(10-12) CaMg2N2 surface in No. 164, outermost layer N, subsurface Mg by r2SCAN => E_surf 1.36 J/m^2
SrIn4 in C2/m, (100) surface, ending in SrIn over In by r2SCAN => E_surf 0.49 J/m^2